HSE06 run on ordered Cd₀.₆Zn₀.₄Se₀.₂Te₀.₈ (R3m) finished: calculated direct band gap = 1.337 eV